amorphous In-Zn-O with In:Zn = 1:5, Zn atom (bonded to 4 O; 3.83 Å from the defect) at an O vacancy (charge 0; the missing O was bonded to 4 Zn; nearest metals Zn at 1.4 Å, Zn at 1.7 Å, Zn at 2.1 Å, Zn at 2.5 Å and Zn at 3.6 Å) by LAK on r2SCAN geometries (remark: such values missed their lab check; a learned potential made the glass; the sign means little, as η is near 1) -> C_Q(⁶⁷Zn) 20.8 MHz
monoclinic gallium(III) oxide, N-on-O substitution adjacent to a C-on-O substitution, charge +3, at a 3-fold site of O, C1 symmetry, atom: the defect's N, with 1 C and 2 Ga as neighbours by DFT (r2SCAN) (remark: the structure may be metastable in r2SCAN) -> maximum eigenvalue of the atom's 3×3 on-site Hessian block (all other atoms frozen) 58.3 eV/Å², on-site force constant along the intermediate principal axis (all other atoms fixed) 21.1 eV/Å², on-site force constant along the softest direction (all other atoms fixed) 8.26 eV/Å²
SrNi2As2 [I4/mmm], r2SCAN structure by r2SCAN + spin-orbit coupling + Boltzmann transport with a constant relaxation time (remark: the same calculation in r2SCAN missed its lab check on Hall coefficients for a constant mean free path; so anisotropic that a polycrystal's value can lie far from the mean) -> ordinary Hall coefficient R_0 at 295 K in a weak field parallel to a (negative for electron-like carriers) 1.28 ×10⁻¹⁰ m³/C, low-field ordinary Hall coeff. (295 K, B ∥ c, n-type negative) -1.27 ×10⁻¹⁰ m³/C, direction-averaged ordinary low-field Hall coefficient R_H at 295 K (negative for electrons) 0.432 ×10⁻¹⁰ m³/C
amorphous WO3, OH coverage 4.1 nm⁻² (native WOx model), MoCl5 adsorbed on a full inhibitor layer of butylphosphonic acid (bound by BuPO3H2 + OH* → PC4H10O3* + H2O; 1.4 per nm²), less one molecule per cell,, 1.46 nm² cell by transition-state theory on r2SCAN+rVV10 (remark: not checked against measurements; one patch of a glass that a learned potential made; with estimated vibrations) -> activation energy for molecular desorption from the Arrhenius equation at 400 °C 1.01 eV, log10 of the attempt frequency for molecular desorption in s⁻¹ at 400 °C 17.9, common logarithm of k_des in s⁻¹ for the molecularly adsorbed species leaving intact at 250 °C 8.2, common logarithm of k_des in s⁻¹ for the molecularly adsorbed species leaving intact at 400 °C 10.4, common logarithm of k_des in s⁻¹ for the molecularly adsorbed species leaving intact at 550 °C 11.7
a-InGaZnO (In:Ga:Zn = 2:1:3) with one O atom replaced by F by hybrid DFT (HSE06) (remark: a learned potential made the glass; not checked against measurements; some of its traps are shallow in r2SCAN, and may ionise in a larger cell) -> site-to-site variation (standard deviation) of the +1/-1 defect level 0.34 eV
Ru(0001) (clean surface), reaction HfCpCl3 → C5H4Cl3Hf* + H* (by C-H scission; HfCpCl3 = trichloro(cyclopentadienyl)hafnium) at a full inhibitor layer of acetic acid (bound by AcOH → C2H3O2* + ½ H2; 7.6 per nm²), 1.57 nm² cell, gas at 10 Pa by transition-state theory on r2SCAN+rVV10 (remark: not checked against measurements; a surface atom is drawn up, over an unknown barrier; from a constrained structure, not a true saddle; the inhibitors move aside, over an unknown barrier; with estimated vibrations) -> log10 of the pre-exponential factor for the reaction from the adsorbed state in s⁻¹ at 250 °C 12.0, log10 of the rate constant from the adsorbed state in s⁻¹ at 250 °C -49.3
aqueous cleavage of the Si-H bond of Si-H on the dimer of a nine-atom cage cut from Si(100) and capped with H (a cluster model of silicon) by HF2⁻, 3 further explicit waters, etchant at 1 mol/L, associative path by ωB97M-V/C-PCM//B3LYP-D4 (remark: this method missed its lab check) -> largest free energy barrier at 25 °C measured from the reactants or any preceding minimum 117.4 kJ/mol, log10 of the per-bond transition state theory rate in s⁻¹ at 25 °C in 1 M etchant -7.8
amorphous SiO2 after drying, with 1.4 free OH/nm² and exposed, strained Si centers, C atom (in C3H9Si; bonded to 3 H and Si; one of 3 alike) of reacted SiHMe3 (split into C3H9Si (on O) and H (on Si)), coverage 0.69 per nm² by PBEsol ΔSCF on r2SCAN+rVV10 geometries (remark: its lab check passed, but had no case like this; one small patch, and a learned potential made the glass; the surface is metastable, as it has a lower form; other products may be lower) -> carbon 1s ionisation energy referred to the adsorbate-free surface's vacuum level after calibration against a single measured line 289.65 eV
gaseous IrOF, name: fluorooxoiridium by ωB97M-V without VV10//ωB97X-D3(BJ) -> permanent dipole moment (PDM) 0.08 D
the gas-phase dissociative ionization e⁻ + SiI(NMe2)2 → Si(NMe2)2⁺ + I + 2 e⁻ by ωB97M-V//ωB97X-D3(BJ) (remark: not checked against measurements) -> thermodynamic energy threshold E_thr at 0 K 8.88 eV
interstitial H near the interface of amorphous SiO2 on amorphous InGaZnO4 (model 2), 0.1 Å into the amorphous InGaZnO4 from interface 1, bonded to 1 O at charge +1, bonded to 1 In + 1 Zn at charge -1 by HISS (remark: one site in one model; shallow levels aren't counted) -> stable charge state across the a-InGaZnO4 band gap 1 e
β-silicon nitride, interstitial Ir, net spin 1 μB at charge +2 and 2 μB at charge +1 by HISS + one-dimensional multiphonon theory with HSE06 coupling (remark: the carrier changes its orbital on the way; from an extrapolated curve; other routes probably dominate; depends on where the coupling is taken; such values missed their lab check badly, and real capture can be far faster) -> direct multiphonon hole capture cross-section at 300 K, charge state +1 1.7e-22 cm²
C dangling bond (backed by three Si, a C adatom over a second-layer C) near the interface of SiO2 on the polar faces of 4H-SiC, 0.4 Å into the amorphous SiO2 from interface 1, the Si face, (0001), of 4H-SiC against SiO2 by hybrid DFT (HSE06) (remark: one site in one model; this method missed its lab check) -> Fermi level above the 4H-SiC VBM at which charge states +1 and 0 have equal formation energy 2.48 eV
OH-terminated amorphous TiO2 (4.1 OH nm⁻²), MoO2Cl2 adsorbed on a full inhibitor layer of trimethoxy(propyl)silane (bound by Si(nPr)(OMe)3 + H* → SiC5H13O2* + CH4O; 2.0 per nm²), 1.46 nm² cell, gas at 10 Pa by transition-state theory on HSE06-D3(BJ)//r2SCAN+rVV10 (remark: not checked against measurements; one patch of a glass that a learned potential made; with estimated vibrations) -> log10 of the equilibrium site occupancy (fraction of sites) by the intact molecule at 400 °C, neglecting reactions -1.9
CO on S's site in free-standing monolayer 2H-MoS2 by hybrid DFT (HSE06) (remark: not checked against measurements) -> formation energy when neutral (from graphite, O2 gas and α-S) 1.44 eV
the reactant complex of the gas-phase abstraction Cu(acac)2 + H → Cu(CH3C(O)CHC(CH2)O)(acac) + H2, triplet; acac: acetylacetonate by ωB97X-D3(BJ) -> entropy relative to the separated reactants at 298 K and 1 bar -48.2 J/(mol K), net charge of the first reactant fragment from Hirshfeld population analysis 0.00 e, integrated spin density on the atoms of reactant 1 1.02
transition state of the gas-phase reaction HfCpCl3 + Si(OH)(OSiH3)3 → Hf(OSi(OSiH3)3)Cl3 + CpH, singlet path; second reactant: a molecular model of a lone silanol; surface modeled: silica by ωB97X-D3(BJ) (remark: another of the model's groups binds in the highest saddle, which may lie too low) -> incipient H–C bond distance 1.40 Å, MBO of the forming H–C bond 0.48
4H-silicon carbide [P63mc], Ru-on-Si substitution, 4H polytype, hexagonal (h) Si site, neutral, averaged over directions by PBEsol (partly with r2SCAN force constants) + T-matrix and Boltzmann transport (remark: the same calculation in r2SCAN missed its lab check; from a small supercell, whose images affect the defect strongly) -> defect density required to reduce the lattice thermal conductivity by 10% at 300 K 1.1e+18 cm^-3, defect density required to reduce the lattice thermal conductivity by 50% at 300 K 4.6e+19 cm^-3
single Ni atom on freestanding GaS monolayer with one S vacancy in the top S layer, at its deepest site by r2SCAN+rVV10 -> atom height above the monolayer mid-plane 0.51 Å, atoms-in-molecules (AIM) charge on Ni -0.59 e, Ni magnetic moment (Hirshfeld) 0.00 Bohr magnetons, total magnetic moment 0 Bohr magnetons, distance of closest approach between Ni and Ga atoms 2.22 Å
gaseous RuH(PF3), name: hydrido(trifluorophosphine)ruthenium by B2GP-PLYP-D3(BJ)//ωB97X-D3(BJ) (remark: not checked against measurements) -> vertical IP 8.25 eV, ionization energy (adiabatic) 7.92 eV, VEA 0.75 eV, electron affinity E(optimized neutral) − E(optimized anion) 1.33 eV, vertical detachment energy of the anion 2.47 eV
α-aluminium fluoride [R-3c], Ru-on-Al substitution by DD-RSH-CAM -> 300 K emission peak width (FWHM) for capture of a CBM electron by the +1 charge state 0.93 eV
the reaction Ta(CH3)3Cl2* + AlH2* → Ta(CH3)3Cl* + AlH2Cl* on Al-terminated Al3Ta(110) by optB88-vdW//rev-vdW-DF2 (remark: the same calculation in rev-vdW-DF2 missed its lab check; an adsorbed state has a lower form, perhaps behind a barrier; the path may rise further; only an estimate, as no saddle converged) -> barrier height from the separately adsorbed reactants 0.08 eV
the gas-phase dissociative electron attachment e⁻ + NbOBr → NbBr + O⁻ by PBE0-D3(BJ)//ωB97X-D3(BJ) (remark: not checked against measurements) -> thermodynamic energy threshold E_thr at 0 K 5.92 eV
elementary step Mo(NH3)F* → Mo(NH2)(HF)* on β-Mo2N(001) with Mo/N termination by harmonic transition-state theory on r2SCAN+rVV10//rev-vdW-DF2 (remark: the same calculation in rev-vdW-DF2 missed its lab check on barriers; probably too high; no saddle, and the path may rise further) -> log10(k_f/s⁻¹) at 200 °C -5.2, log10(k_f/s⁻¹) at 300 °C -1.7, log10(k_f/s⁻¹) at 400 °C 0.7, lg(k_rev/s⁻¹) at 300 °C 7.5